First-principles data

When C17H19ClN2S (Pc) is calculated with r2SCAN+rVV10, the number of electrons in occupied 2p states per C atom is 2.8, the carbon 2p band centre (filled states only, valence band top at zero) is -4.27 eV, the number of electrons in occupied 1s states per H atom is 0.7, the hydrogen 1s band centre (filled states only, valence band top at zero) is -5.25 eV, the number of electrons in occupied 2p states per N atom is 3.9 and the nitrogen 2p band centre (filled states only, valence band top at zero) is -5.50 eV. We ran r2SCAN+rVV10 on monoclinic C2H4Cl2HgN4 (P2_1/c) and found that its average Bader volume of Hg is 21.5 Å³, its average Bader volume of C is 8.8 Å³, its average Bader volume of N is 13.8 Å³, its average Bader volume of H is 5.2 Å³ and its average Bader volume of Cl is 30.2 Å³. When monoclinic Sr6Bi3P (P2_1/c) is calculated with r2SCAN shifted to the HSE06 gap with spin–orbit coupling, the calculated absorption threshold measured from the band-gap energy is 0.00 eV, the direct-transition absorption onset at α = 10 × 10⁴ cm⁻¹ is 1.57 eV, the α_dir(589 nm) is 27 per μm and the maximum theoretical PV efficiency for a 0.5-micrometer-thick absorber (direct absorption only) is 16.8 %. We ran r2SCAN+rVV10 shifted to the HSE06 gap on monoclinic Tl3Y2SbS6 (C2/m) and found that its calculated absorption threshold measured from the band-gap energy is 0.38 eV, its direct-transition absorption onset at α = 10 × 10⁴ cm⁻¹ is 2.32 eV, its α_dir(589 nm) is 6.0 per μm and its maximum theoretical PV efficiency for a 0.5-micrometer-thick absorber (direct absorption only) is 19.7 %. When orthorhombic TiAl (Pmma) is calculated with r2SCAN, the E_f is -0.42 eV/atom. Measurements on TiAl (γ, P4/mmm) find a formation enthalpy of -75.32 kJ/mol, or -0.3903 eV/atom (300 K). We ran r2SCAN on orthorhombic LaY3B24 (Pmmm) and found that its calculated Eg is 0.00 eV. When monoclinic LiAg2PaS4 (P2/m) is calculated with r2SCAN shifted to the HSE06 gap, the refractive index n for 589 nm light polarised at 33° to the c axis is 3.00, the refractive index nb at 589 nm is 3.35 and the index of refraction at 16° to the a-axis for a wavelength of 589 nm is 3.50. We ran r2SCAN with spin–orbit coupling on rhombohedral RbAuBr2 (R-3m) and found that its spin-splitting energy ΔE (VB) is 0.00 meV, its valence-band spin-splitting strength αv is 0.00 eV Å, its conduction-band spin splitting is 0.00 meV and its conduction band spin splitting parameter αc is 0.00 eV Å. When Zr2PdAl3 (R-3m) is calculated with r2SCAN, the average Bader volume of Zr is 16.7 Å³, the average Bader volume of Pd is 26.4 Å³ and the average Bader volume of Al is 14.8 Å³. We ran r2SCAN on orthorhombic perovskite BaHfS3 and found that its Hf NQCC (absolute value) is 966 MHz and its highest pure quadrupole resonance frequency of hafnium is 194 MHz. When BaLaCuSi3 (Fmmm) is calculated with r2SCAN (remark: metallic, and in good metals electrons carry most of the heat), the ratio of bulk to shear moduli (K/G) is 1.38, the compressional wave velocity is 5.38 km/s, the transverse acoustic velocity is 3.26 km/s, the average sound speed v_avg is 3.60 km/s, the θD is 376 K and the minimum lattice thermal conductivity is 0.81 W/m·K. We ran r2SCAN on Sn4(PO4)3 (R3c) and found that its mass per unit volume is 3.87 g/cm³. We ran r2SCAN on SrIr2Sn2 (I4/mmm) and found that its average Bader volume of Sr is 19.1 Å³, its average Bader volume of Ir is 24.6 Å³ and its average Bader volume of Sn is 22.3 Å³. We ran r2SCAN+U on monoclinic NiVO4 (C2/m) and found that its number of electrons in occupied 3d states per Ni atom is 8.0, its occupied Ni 3d band center relative to the Fermi level is -3.47 eV, its number of electrons in occupied 3d states per V atom is 2.9, its occupied V 3d band center relative to the Fermi level is -3.76 eV, its number of electrons in occupied 2p states per O atom is 4.8 and its occupied O 2p band center relative to the Fermi level is -3.10 eV. When rhombohedral AgIn2SbO6 (R3) is calculated with r2SCAN, the electron effective mass m* is 0.21 m₀. When MgZnTe2 (P3m1) is calculated with r2SCAN+rVV10, the ratio of bulk to shear moduli (K/G) is 2.60, the compressional wave velocity is 3.78 km/s, the transverse acoustic velocity is 1.90 km/s, the average sound speed v_avg is 2.13 km/s, the θD is 203 K and the minimum lattice thermal conductivity is 0.43 W/m·K.